{"compound": "gaseous Ir(NH3)", "system": "name: ammineiridium", "method": "ωB97M-V//ωB97X-D3(BJ)", "remark": "not checked against measurements", "vertical ionization potential [eV]": 6.72, "IE_ad [eV]": 6.73, "AEA to a weakly bound anionic complex of fragments [eV]": 0.70, "vertical detachment energy of the anion (weakly bound fragments) [eV]": 1.64}
{"compound": "aluminum and tantalum co-doped tetragonal-phase HfO2 (P42/nmc), at 12.5% and 12.5% of cation sites, respectively", "system": "0 GPa, Hf24Al4Ta4O64 quasirandom supercell, single configuration", "method": "r2SCAN+rVV10", "remark": "the tetragonal cell is distorted, and is tetragonal only on average", "volume per cation site [Å3]": 32.77}
{"compound": "(110) surface of silicon with every outermost atom terminated by a single hydrogen atom", "system": "etch step (*Si)(*SiH)2SiH + H2O(g) → (*Si)(*SiH)SiH(OH) + *SiH2 (H2O breaking the Si-Si chain bond), 1.25 nm² surface cell", "method": "r2SCAN+rVV10", "remark": "its k-points omit Γ, so the gap may be too wide", "vacuum-aligned HOMO level of the starting slab [eV]": -5.31, "vacuum-aligned LUMO level of the starting slab [eV]": -3.23}
{"compound": "amorphous Si3N4 film surface with NH2 and NH site densities of 4.3 and 4.3 nm⁻², respectively", "system": "HfI4 adsorbed on a full inhibitor layer of acetic acid (bound by AcOH + NH2* → C2H3O2* + NH3; 4.3 per nm²), lateral cell area 1.16 nm², under 10 Pa of gas", "method": "transition-state theory on optB88-vdW//r2SCAN+rVV10", "remark": "not checked against measurements; one patch of a glass that a learned potential made; the slab has a lower form; with estimated vibrations", "common logarithm of the fraction of sites occupied by the intact molecule at equilibrium at 250 °C, disregarding reactions": -2.2}
{"compound": "supported Au_6 cluster on a graphene sheet", "system": "most stable configuration found, no reaction with the surface", "method": "r2SCAN+rVV10", "remark": "this method missed its lab check; a larger cell may hold a lower, longer shape", "detachment energy of one atom to an isolated adatom [eV]": 3.10}
{"compound": "a-GaZnO (Ga:Zn = 1:1)", "system": "O atom (neighbours Ga at 1.83 Å (which has 4 O), Ga at 1.91 Å (3 O), Zn at 1.95 Å (4 O); 2.62 Å from the defect) at interstitial H (charge -1; as H on metal; nearest metals Ga at 1.6 Å, Zn at 2.4 Å, Ga at 3.0 Å, Ga at 3.2 Å and Zn at 3.3 Å)", "method": "LAK on r2SCAN geometries", "remark": "such values missed their lab check; a learned potential made the glass; usually not the lowest form at this charge", "nuclear quadrupole coupling constant C_Q of ¹⁷O [MHz]": -4.28, "asymmetry parameter of the nuclear quadrupole interaction": 0.85}
{"compound": "acid hydrolysis of the Si–O bond in the SiO2 cluster model Si(OH)3-OSi(OH)3 by aqueous H3O⁺", "system": "plus 4 explicit H2O, etchant conc. 1 M, proceeding associatively", "method": "ωB97M-V/SMD//B3LYP-D4", "remark": "this method missed its lab check; in ωB97M-V/SMD it lies below a neighboring minimum, so is no barrier from that side; probably too high, as the hydronium must stay beside the bond", "G(TS2) − G(separated reactants) for H transfer at 25 °C [kJ mol⁻¹]": 71.2}
{"compound": "zinc-blende AlAs", "space_group": "F-43m", "system": "F migration by the interstitial mechanism, path: the lowest for long-range travel, charge -1", "method": "PBEsol", "remark": "not checked against measurements", "ΔP_min, lowest principal value of the transition-state elastic dipole tensor less the orientational average of the ground-state one (P > 0 for expansion) [eV]": -3.4, "intermediate principal value of the saddle-point elastic dipole tensor relative to the orientation-averaged ground state (positive = expansive) [eV]": -3.0, "largest principal value of the saddle-point elastic dipole tensor relative to the orientationally averaged ground-state dipole tensor (positive for lattice expansion) [eV]": 8.2}
{"compound": "the gas-phase reaction HfCl(OMe)3 → Hf(OMe)3 + Cl", "method": "ωB97M(2)//PBE0-D3(BJ)", "remark": "not checked against measurements", "reaction enthalpy for bond cleavage at 298 K [kJ mol⁻¹]": 517.6}
{"compound": "Sr-doped, O-deficient tetragonal HfO2 (P42/nmc) with Sr on 3.12% of cation sites and compensating vacancies on 1.56% of O sites", "system": "εxx = εyy = +2% referred to the polar phase's (111) plane, this phase's own lowest-energy orientation, one SQS realization, Hf31SrO63", "method": "r2SCAN", "remark": "not checked against measurements; the tetragonal cell is distorted, and is tetragonal only on average", "smallest pseudocubic lattice constant [Å]": 5.099, "middle pseudocubic lattice parameter [Å]": 5.114, "maximum pseudocubic lattice parameter [Å]": 5.240}
{"compound": "rhombohedral perovskite lanthanum aluminate", "system": "interstitial B (B_i) diffusion, path: the lowest for long-range travel within one plane, charge +3", "method": "r2SCAN", "remark": "rough, as the host's stress is far from linear; a rival form or path lies close; depends on the cell's size; not checked against measurements", "ΔP_min, lowest principal value of the transition-state elastic dipole tensor less the orientational average of the ground-state one (P > 0 for expansion) [eV]": -11.3, "intermediate principal value of the saddle-point elastic dipole tensor relative to the orientation-averaged ground state (positive = expansive) [eV]": 3.1, "largest principal value of the saddle-point elastic dipole tensor relative to the orientationally averaged ground-state dipole tensor (positive for lattice expansion) [eV]": 23.9}
{"compound": "thermal ALD of MoSi2 on Si-terminated tetragonal MoSi2(112) from Mo((CH3)3CN)2(N(CH3)2)2, then SiCl4, then H2", "system": "doses: 10 Pa for 2 s then 100 Pa for 10 s then 100 Pa for 10 s, with 5 s purges", "method": "a mean-field microkinetic model on r2SCAN+rVV10//rev-vdW-DF2 (worse than guessing on published processes)", "remark": "this model missed its lab check; growth from the precursor alone may be false; the model has no sink for the precursor's carbon, so any that stays limits growth; saturation is unsure, as dense layers rebuild the surface; no growth of MoSi2, with solid Si3N4 favoured; that may be false, as this functional puts deposition too far uphill", "net areal density of Mo atoms added per cycle at 100 °C [atoms/nm²]": 0.00, "net areal density of Si atoms added per cycle at 100 °C [atoms/nm²]": 0.00}
{"compound": "interstitial hydrogen near the interface between amorphous HfO2 and monolayer WS2", "system": "0.4 Å into the monolayer WS2 from interface 2, bonded to 1 O at charge +1, bonded to 1 Hf at charge -1", "method": "HSE06+D3(BJ)", "remark": "one site in one model; one charge is only metastable; this method missed its lab check; includes rebonding", "vertical level above valence band of monolayer WS2 (charge 0 to +1) [eV]": 0.49, "energy gained by relaxing the defect in charge state +1 from the geometry of charge state 0 [eV]": 3.78, "mass-weighted displacement ΔQ between charge states +1 and 0 [amu^½ Å]": 17.0}
{"compound": "La4C2Cl5", "space_group": "Immm", "system": "r2SCAN structure, axes a < b < c", "method": "HSE06", "remark": "without dispersion, so weakly bound layers or chains may lie too far apart", "Sharvin conductance per unit area through the (111) plane [×10¹⁵ S/m²]": 0.188}
{"compound": "Sc5Si3", "space_group": "P63/mcm", "system": "cell and coordinates from the r²SCAN meta-GGA", "method": "r2SCAN + Boltzmann transport with a constant mean free path", "remark": "this method missed its lab check", "Hall carrier density at 295 K from the absolute value of the average Hall coefficient [×10²² cm⁻³]": 1.00, "Hall mobility per nm of mean free path at 295 K [cm²/Vs]": 1.97}
{"compound": "two-atom system of uncharged Zn and Ir in free space", "system": "lowest-lying state found, classical elastic scattering, repulsive part of the interaction, vs. relative kinetic energy", "method": "scalar-relativistic PBE0", "remark": "not checked against measurements", "MTCS at 100 eV [Å²]": 4.44, "MTCS at 300 eV [Å²]": 2.86, "MTCS at 1000 eV [Å²]": 1.64, "MTCS at 3000 eV [Å²]": 0.929}